First-principles data

crystal, space group, case, functional, remark, result, lab value
okayamalite (Ca2B2SiO7), -, "(1 0 0) surface plane, thickness t = 3.5 Å", r2SCAN meta-GGA, -, electron affinity (EA) 1.4 eV, -
hexagonal tungsten cobalt germanide WCoGe(10-10) surface, "P-62m, #189", thickness t = 20.7 Å, DFT-LDA, -, D(E) averaged from about 0.2 eV below to about 0.2 eV above EF 1.261 states/eV per atom; spin polarisation in the vicinity of the Fermi level -17.74 %; maximum spin magnetic moment on a single atom 1.120 μ_B, -
cubic barium indium oxide BaIn2O4, "Fd-3m, #227", "Va_Ba (q = 0) center, 28-atom supercell", HSE06 hybrid DFT, -, theoretical energy gap between occupied and unoccupied states 1.470 eV; total magnetic moment per cell 2 μ_B; maximum spin magnetic moment on a single atom 0.453 μ_B, -
monoclinic Sc3AsS, "P2_1/m, #11", -, PET-MAD-S 1.6 (machine-learned potential), -, formation energy per atom -1.5 eV/atom, -
BaPdGa intermetallic, -, "(110)-oriented film, approximately 10 Å thick, indexed in the ordered unit cell, with Ca on the outermost Ba sites", HSE06 hybrid DFT, -, D(E) averaged from about 0.2 eV below to about 0.2 eV above EF 0.511 states/eV per atom, -
trigonal lithium barium bismuth chloride LiBaBiCl6, "P312, #149", -, DFT (PBEsol), -, formation energy per atom -1.7 eV/atom, -
Ni2Cu3Al3, P-62m, "(10-10) surface, 16.8 Å film", MS-B86bl, "doubtful: the k-mesh, or the interpolation on it, may be too coarse", D(E) averaged from about 0.2 eV below to about 0.2 eV above EF 0.431 states/eV per atom, -
cubic calcium aluminum fluoride CaAlF6, "Fm-3m, #225", "Ca_Al (q = 0) center, 32-atom supercell", DFT (PBEsol), -, D(E) averaged from about 0.4 eV below to about 0.4 eV above EF 1.229 states/eV per atom, -
SrMg2Ag9, C2/m, -, r2SCAN meta-GGA, -, D(E) averaged from about 0.4 eV below to about 0.4 eV above EF 0.313 states/eV per atom, -
rhombohedral MnCr2GeS6, "R3, #146", "H_i (q = 0) center, 30-atom supercell", DFT-LDA, "doubtful: the moment doesn't fit the electron count, so bands are partly filled on this k-mesh", total magnetic moment per cell 28.75 μ_B; maximum spin magnetic moment on a single atom 3.875 μ_B, -
2H-AgAlO2, -, -, HISS, -, theoretical Eg 3.7 eV, "AgAlO2 (orthorhombic β, Pna21): band gap 2.95 eV"
monoclinic MgCd2SSe2, "Cm, #8", "Br_Se center (site 4 of 4), 1 out of 12", DFT (PBEsol), doubtful, ΔE_sub 0.7 eV, -
orthorhombic cesium palladium hydride Cs2PdH2(0 0 1) surface, "Pnnm, #58", thickness t = 10.8 Å, HSE06 hybrid DFT, -, electron affinity (EA) 0.9 eV, -
monoclinic palladium silver telluride Pd8AgTe2, "C2/m, #12", -, DFT-LDA, -, theoretical Eg 0.0 eV, -
tetragonal barium oxide Ba3O2(1 1 0) surface, "I4_1md, #109", thickness t = 5.5 Å, r2SCAN meta-GGA, -, surface energy σ 0.3 J m-2, -
tetragonal Pt2CuAl3 intermetallic, "P-4m2, #115", "Cd_Al center (next to 4 Pt), 1 out of 12", MACE-MPA-0 (machine-learned potential), -, ΔE_sub 1.3 eV, -
Cr3Si-type Mo3Pt, -, "Zn_Mo center, 1 out of 24", r2SCAN+SOC, -, D(E) averaged from about 0.4 eV below to about 0.4 eV above EF 0.916 states/eV per atom, -
monoclinic In5NP2As2, "Cm, #8", -, BEEF-vdW, doubtful: it includes the strain energy of another functional's geometry, formation energy per atom -0.1 eV/atom, -
orthorhombic Co3NiCu4 intermetallic, "Fmm2, #42", -, EAM (force field), -, bulk modulus B0 140 GPa, -
RbAg3Te2, P-3m1, "neutral H interstitial, 36-atom cell", DFT (PBEsol), -, theoretical largest eigenvalue gap in the neighborhood of the Fermi level 0.917 eV; theoretical energy gap between occupied and unoccupied states 0.118 eV, -
tetragonal MgPt6Sn intermetallic, "P4/mmm, #123", "Va_Pt (q = 0) center (next to 2 Mg, 8 Pt and 2 Sn), 32-atom supercell, referenced to the pure elements", MACE-MPA-0 (machine-learned potential), -, E_f 1.2 eV, -
monoclinic Cs2RbI3Br6, "C2/m, #12", -, r2SCAN meta-GGA, -, volume per atom 40 Å3/atom, -
Ti4AuZnC2, P-6m2, "Si substituting for C, 1 in 8", r2SCAN meta-GGA, -, unit-cell parameter a 3.107 Å; lattice constant c 13.62 Å; mean distance between the dopant and its 6 nearest neighbours 2.332 Å; volume change per atom 3.430 %, -
Pt4SSe2Te5, P3m1, "neutral Se vacancy (site 2 of 2), 36-atom cell, from the pure elements", rVV10, -, E_f 1.7 eV, -